Simulation summary

## Cl3 F10 K3 Sn5 (Cmcm)
r²SCAN+rVV10 results
ρ_calc: 4.07 g/cm³
energy above the lowest-energy combination of other phases: -11 meV/atom
cohesive energy of the solid: 3.99 eV per atom

## Cu1 Hg1 I1 Te1 (Pmma)
r²SCAN+rVV10 results
ρ_calc: 7.00 g/cm³
cohesive energy of the solid: 2.39 eV per atom

## H3 Mg1 Mn1 (Pm-3m)
r2SCAN meta-GGA results
ρ_calc: 3.82 g/cm³
energy above the lowest-energy combination of other phases: 153 meV/atom
cohesive energy of the solid: 2.46 eV per atom

## Ce2Co5B2 (R-3m)
r2SCAN meta-GGA results
ρ_calc: 9.04 g/cm³
energy above the lowest-energy combination of other phases: -6 meV/atom
cohesive energy of the solid: 5.19 eV per atom
total DOS at the Fermi energy: 0.53 per eV per atom

## Ac2 Cu1 O6 Sn1 (P2_1/c)
r²SCAN+rVV10 results
ρ_calc: 9.06 g/cm³
energy above the lowest-energy combination of other phases: -28 meV/atom
cohesive energy of the solid: 5.92 eV per atom

## Be1 O3 Si1 (Pbcm)
r2SCAN meta-GGA results
ρ_calc: 2.70 g/cm³
energy above the lowest-energy combination of other phases: 25 meV/atom
cohesive energy of the solid: 6.39 eV per atom

## As1 Nd1 Rh1 (I4_1md)
r2SCAN meta-GGA results
ρ_calc: 8.42 g/cm³
total DOS at the Fermi energy: 0.473 per eV per atom

## RbInH2 (I41/amd)
r2SCAN meta-GGA results
ρ_calc: 3.62 g/cm³
energy above the lowest-energy combination of other phases: 26 meV/atom
cohesive energy of the solid: 2.17 eV per atom